DFT results

At the B3LYP-D4/C-PCM with no outer waters level, aqueous [ZnCl4]²⁻ (tetrahedral, singlet) shows a bond length from Zn to Cl of 2.328 Å.